Computed values

## Rb2K2Co3O5 (space group P-1)
PBE+U results
mean atomic volume: 17.3 Å³ per atom